| Crystal | Theory | Remark | Effective work function [eV] |
|---|---|---|---|
| crystalline NiW on amorphous Al2O3 with 4.5 O/nm² between them | r2SCAN | a learned potential made the glass; this method failed its lab check | 4.527 |
| crystalline Hf3Ti on amorphous Al2O3 with 2 O/nm² between them | r2SCAN | a learned potential made the glass; this method failed its lab check | 3.725 |
| crystalline W3MoN4 electrode on amorphous Al2O3 | r2SCAN | a learned potential made the glass; this method failed its lab check | 5.119 |
| crystalline V3WN4 on amorphous HfO2 with 7 O/nm² between them | r2SCAN | a learned potential made the glass; this method failed its lab check | 5.498 |
| crystalline RuZn electrode on amorphous HfO2, with 7 interfacial O atoms per nm² | r2SCAN | a learned potential made the glass; this method failed its lab check | 5.101 |
| Fe3Cd on amorphous ZrO2 | r2SCAN | a learned potential made the glass; this method failed a lab check: effective work function on HfO₂ | 3.922 |
| Hf3Y on amorphous HfSiO4 | r2SCAN | a learned potential made the glass; this method failed a lab check: effective work function on HfO₂ | 3.706 |
| largely disordered AlZn electrode on amorphous ZrO2 | r2SCAN | a learned potential made the glass; this method failed its lab check | 3.623 |
| crystalline Pt3Ti electrode on amorphous HfO2, with 7 interfacial O atoms per nm² | r2SCAN | a learned potential made the glass; this method failed its lab check | 5.182 |
| crystalline Hf3TaC4 electrode on amorphous ZrO2, with 7 interfacial O atoms per nm² | r2SCAN | a learned potential made the glass; this method failed its lab check | 3.393 |
| crystalline Zr3Mo electrode on amorphous HfO2 | r2SCAN | a learned potential made the glass; this method failed its lab check | 3.676 |
| crystalline Ag3Pt electrode on amorphous ZrO2 | r2SCAN | a learned potential made the glass; this method failed its lab check | 4.551 |
| Ir3Y electrode on amorphous HfSiO4 | r2SCAN | a learned potential made the glass; this method failed a lab check: effective work function on HfO₂ | 3.985 |
| largely disordered HfNi electrode on amorphous HfO2, with 4.5 interfacial O atoms per nm² | r2SCAN | a learned potential made the glass; this method failed its lab check | 3.600 |
| crystalline Re on amorphous Al2O3 | r2SCAN | a learned potential made the glass; this method failed its lab check | 4.614 |
| crystalline Tl electrode on amorphous ZrO2, with 2 interfacial O atoms per nm² | r2SCAN | a learned potential made the glass; this method failed its lab check | 4.574 |